First-principles data

crystal	space group	theory	remark	calculated bandgap [eV]
NaErSe2	R-3m	GW (G₀W₀@r2SCAN)	4f levels left out	3.5